Computed values

Crystal & Space group & Case & Functional & Remark & Result \\
\hline
GaAlAs₂ in the P-4m2 structure with 6.25% substitution of Ga by Si (6.8×10²⁰ cm⁻³) & - & ordered alloy, neutral dopants in a periodic supercell, undoped r2SCAN lattice parameters, without SOC & DFT-r2SCAN & the same calculation in HSE06 missed its lab check & ΔEBM (pristine host, rigid-band model, equal electron density) 0.374 eV; optical effective mass of the undoped host in the rigid-band approximation at the same electron concentration 0.329 m_e; unscreened ħω_p (undoped host, rigid bands, same electron concentration) 1.69 eV \\
cristobalite-like GeSe2 & I-42d & Cu on Ge's site & r2SCAN+rVV10 with HSE06 band edges & less sure for a partly filled d or f shell; a charge may not be stable; an unsure finite-size correction; this method missed its lab check & (-3/-2) thermodynamic transition level above the valence band edge 2.21 eV; (-3/-2) thermodynamic transition level below the conduction band edge 0.16 eV \\
sinoite (Si₂N₂O) & - & Co(Si) center, charge 0, spin 5/2, about C1 symmetry, nucleus: Si with 1 O at 1.62 Å and 3 N at 1.71 to 1.73 Å, 2.98 Å from the atom with the most spin & DFT-HSE06 & the isotropic part lacks core polarization & smallest-magnitude principal value of the ²⁹Si hyperfine tensor -0.39 MHz; median-magnitude eigenvalue of A(²⁹Si) -0.71 MHz; largest-magnitude principal value of the ²⁹Si hyperfine tensor -2.54 MHz \\
amorphous In-Zn oxide (In:Zn = 1:3) & - & O atom (bonded to 2 In and 2 Zn; 3.24 Å from the defect) at an O vacancy holding one H (charge +1; as H on metal; the missing O was bonded to 3 In and 1 Zn; nearest metals In at 2.0 Å, In at 2.3 Å, Zn at 2.6 Å, In at 2.7 Å and In at 3.6 Å) & DFT-r2SCAN & such values missed their lab check; a learned potential made the glass & C_Q (e²qQ/h) of ¹⁷O -2.12 MHz; η (EFG) 0.60 \\
In-Ga-O in the amorphous phase (In:Ga at. ratio 1:1) & - & In atom (bonded to 5 O; 3.27 Å from the defect) at an O vacancy holding one H (charge -1; as H on metal; the missing O was bonded to 3 In and 1 Ga; nearest metals Ga at 1.7 Å, In at 2.0 Å, In at 2.4 Å, In at 2.7 Å and In at 2.9 Å) & DFT-r2SCAN & such values missed their lab check, which had only other elements; a learned potential made the glass; the structure isn't a minimum in HSE06; it may ionize in a larger cell; metals trap two of the electrons, and in HSE06 such forms are almost never as stable as charge +1; the sign means little, as η is near 1 & ¹¹⁵In quadrupolar coupling constant C_Q 194 MHz; η (EFG) 0.96 \\
Ga-Zn-O in the amorphous phase (Ga:Zn at. ratio 5:1) & - & O atom (bonded to 2 Ga and 2 Zn; 2.89 Å from the defect) at interstitial H (charge -1; as H on metal; nearest metals Ga at 1.5 Å, Zn at 2.2 Å, Ga at 2.7 Å, Ga at 3.0 Å and Ga at 3.3 Å) & HSE06 on r2SCAN geometries & such values missed their lab check; a learned potential made the glass; usually not the lowest form at this charge; includes a lasting rearrangement of the glass & C_Q (e²qQ/h) of ¹⁷O 4.93 MHz \\
wurtzite AlN & P6₃mc & Li(Al)–Sc(Al) complex, charge -2, atom: N with 2 Al at 1.80 Å, 1 Sc at 1.96 Å and 1 Li at 2.05 Å, 2.0 Å from the defect & r2SCAN ΔSCF & such values missed their lab check & N 1s core-level shift (CLS) referenced to the ideal bulk crystal -2.34 eV; N 1s initial-state CLS vs. defect-free bulk -2.08 eV; final-state contribution to the N 1s core-level shift relative to the perfect crystal -0.26 eV \\
Al₂La & Fd3̄m & added La atom, having replaced one Al by kick-out, that Al pushed off its site & LAK + defect scattering theory & not checked against measurements; less reliable, as a host atom has left its site & dilute-limit defect resistivity per at.% 83.9 μΩ cm per at.% \\
In-Zn-O in the amorphous phase (In:Zn at. ratio 1:1) & - & O atom (bonded to 1 In and 3 Zn; 3.13 Å from the defect) at an O vacancy (charge 0; the missing O was bonded to 4 In; nearest metals In at 1.4 Å, In at 2.0 Å, In at 2.4 Å, In at 2.5 Å and Zn at 3.3 Å) & DFT-r2SCAN & not checked against measurements; a learned potential made the glass; with the core hole its sign may differ & initial-state O 1s core-level binding energy shift relative to the O average in the defect-free film -0.04 eV; initial-state contribution to the O 1s binding energy shift, referenced to the same atom with no defect present -0.10 eV \\
cubic diamond (C) & - & Al(C)–Al(C) complex, charge 0, atom: C with 3 C at 1.51 to 1.52 Å and 1 Al at 1.84 Å, 1.8 Å from the defect & HSE06 ΔSCF on r2SCAN geometries & such values missed their lab check; one k-point can split like atoms by about 0.3 eV & C 1s core-level shift (CLS) referenced to the ideal bulk crystal -2.50 eV \\
a free-standing (100) film of 8 cation layers cut from tetragonal (P42/nmc) Hf0.5Zr0.5O2 & - & indexed on a 3.6 × 3.6 × 5.2 Å cell, Hf and Zr in alternate planes, with 3 HF taken up on each face per 37 Å² cell & one-shot HSE06 on r2SCAN+rVV10 orbitals and geometries & not checked against measurements; the bare film is only metastable; it may have no barrier to the lower form; only metastable & binding energy per adsorbed HF relative to the pristine film (negative for favorable binding) -1.836 eV \\
Mo₃Si & Pm3̄n & Cr(Si) center & PBEsol on r2SCAN geometries & - & μ(Cr) 0.99 Bohr magnetons \\
hexagonal GaN & - & O(N)–S(N) complex, spin magnetic moments of 1 and 0 μB in charge states +1 and 0, respectively & HSE06 + one-dimensional multiphonon theory & one charge is never the lowest (negative U); the pair isn't bound at some charges; one vibration describes it poorly; other routes probably dominate; such values missed their lab check badly, and real capture can be far faster & electron trapping cross-section at 300 K, direct multiphonon mechanism, trap charge +1 before capture 3.2e-15 cm²; electron trapping cross-section at 150 K, direct multiphonon mechanism, trap charge +1 before capture 3.8e-17 cm²; electron trapping cross-section at 450 K, direct multiphonon mechanism, trap charge +1 before capture 1.5e-14 cm²; Cn (300 K, direct multiphonon capture, defect charge q = +1 before capture) 8.4e-08 cm³/s; activation energy of the electron capture cross-section near 300 K, charge state +1 0.12 eV \\
amorphous In-Zn oxide (In:Zn = 1:2) & - & O atom (bonded to 4 In; 2.54 Å from the defect) at an O vacancy (charge +2; the missing O was bonded to 3 In and 1 Zn; nearest metals In at 2.2 Å, Zn at 2.2 Å, In at 2.5 Å, In at 2.5 Å and Zn at 3.2 Å) & HSE06 on r2SCAN geometries & such values missed their lab check; a learned potential made the glass; includes a lasting rearrangement of the glass; the sign means little, as η is near 1 & C_Q (e²qQ/h) of ¹⁷O 1.61 MHz \\
amorphous In-Ga oxide (In:Ga = 1:5) & - & O atom (bonded to 1 In and 2 Ga at 1.84 to 2.17 Å), defect-free, quenched sample 5 & LAK on r2SCAN geometries & such values missed their lab check; a learned potential made the glass & C_Q (e²qQ/h) of ¹⁷O 4.38 MHz \\
cleavage of the Si–O bond in the Ti silicate model cluster SiF₃-OTi(OH)₃ by aqueous HF₂⁻ & - & microsolvated by 3 extra waters, 1 mol/L etchant, associative route & LC-ωPBE-D3(BJ)/SMD//B3LYP-D4 & this method missed its lab check; includes the metal's uptake of water; the metal may hold too few waters; forms with a further bridge, which can be much lower, were left out & Gibbs energy of the third reaction intermediate (adduct) minus the summed Gibbs energies of the individual reactants at 25 °C -45.9 kJ mol⁻¹; Gibbs free energy change at 25 °C on going from the separated reactants to transition state 4 (breaking of the Si-O bond) 9.0 kJ mol⁻¹; Gibbs energy ΔG of the post-reactive complex relative to the reactants at infinite separation (25 °C) -33.0 kJ mol⁻¹ \\
the gas-phase protolysis MoBr4 + CH3CH(CH3)OH → Mo(CH3CH(CH3)O)Br3 + HBr & - & - & transition-state theory with Eckart tunneling on PBE0-D3(BJ)//ωB97X-D3(BJ) & the same calculation in ωB97M-V missed its lab check on rates & common logarithm of the high-pressure limiting rate coefficient in cm³ molecule⁻¹ s⁻¹ at 100 °C -14.8; common logarithm of the high-pressure limiting rate coefficient in cm³ molecule⁻¹ s⁻¹ at 200 °C -14.8; common logarithm of the high-pressure limiting rate coefficient in cm³ molecule⁻¹ s⁻¹ at 300 °C -14.7; common logarithm of the high-pressure limiting rate coefficient in cm³ molecule⁻¹ s⁻¹ at 400 °C -14.7 \\
amorphous Si₃N₄ slab terminated by NH₂ (4.3 nm⁻²) and NH (4.3 nm⁻²) & - & Ru atom (in a molecule with no bond to the surface; bonded to 10 C) of intact adsorbed Ru(EtCp)2, surface coverage 0.86 nm⁻² & HSE06 ΔSCF on r2SCAN+rVV10 geometries & its lab check passed, but had no case like this; one small patch, and a learned potential made the glass; the surface is metastable, as it has a lower form; its calibration, in a metal, may not carry over; less sure for a transition metal in a compound & Ru 3d5/2 core-level binding energy (CLBE, from the surface's pre-adsorption vacuum level, aligned to one measured peak) 284.61 eV \\
w-Al₀.₆₇Sc₀.₃₃N(0001) capacitor (Al(111) electrodes, shorted, V = 0) & - & 8 cation planes thick, ordered alloy with zigzag chains of the rarer cation, fcc Al strained to fit the film, abrupt single-domain model, polarized from bottom to top, with one N vacancy in the outermost layer at the top interface, one per 55 Å², neutral cell, planes counted from the interface that the polarization points away from & r2SCAN+rVV10 & not checked against measurements; an electrode reconstructed & cation–anion polar displacement along the film normal in cation plane 1 0.48 angstrom; cation–anion polar displacement along the film normal in cation plane 2 0.50 angstrom; cation–anion polar displacement along the film normal in cation plane 3 0.50 angstrom; cation–anion polar displacement along the film normal in cation plane 4 0.50 angstrom; cation–anion polar displacement along the film normal in cation plane 5 0.50 angstrom; cation–anion polar displacement along the film normal in cation plane 6 0.49 angstrom \\
layered hexagonal (held flat) AlN with Zn on 8.33% of the cation sites and Zr on 8.33% of the cation sites & - & clamped to the wurtzite phase's (0001) plane at +2% biaxial strain, one quasi-random Al40Zn4Zr4N48 cell & DFT (LDA) & not checked against measurements & energy above the wurtzite film 199.0 meV per formula unit \\
Mo-site-doped 2H-MoSe₂ (P63/mmc) with an atomic ratio V/(Mo + V) of 4.17% (6.7×10²⁰ cm⁻³) & - & non-SOC calculation, bulk layered phase, ordered array of charge-neutral dopants, undoped lattice constants from r2SCAN+rVV10 & TASK on r2SCAN+rVV10 geometries & the same calculation in HSE06 missed its lab check & computed Eg(doped) − Eg(undoped), taken between host-like band edges -0.052 eV \\
In-Ga-O in the amorphous phase (In:Ga at. ratio 1:2) & - & In atom (bonded to 5 O at 2.03 to 2.23 Å), quenched sample no. 7, free of defects & LAK on r2SCAN geometries & such values missed their lab check, which had only other elements; a learned potential made the glass & ¹¹⁵In quadrupolar coupling constant C_Q -287 MHz \\
(110) facet of CuBr & - & reaction Cu* + TMEDA(g) → Cu(TMEDA)* (TMEDA = tetramethylethylenediamine) at a top Cu atom (originally bonded to 3 Br), 1.78 nm² surface cell & HSE06-D3(BJ)//r2SCAN+rVV10 & not checked against measurements; the whole slab distorted, so it may not be the real surface & energy of reaction for ligand uptake -1.22 eV \\
fourth intermediate in the aqueous cleavage of the Si-N bond of Si(CH3)(NH2)2-NHSiH3 (a cluster model of SiCN) by two HF & - & 3 further explicit waters, etchant at 1 mol/L, its parts already together, associative path; at this point: adduct & B3LYP-D4/C-PCM & - & Si–N(leaving group) distance 1.993 angstrom \\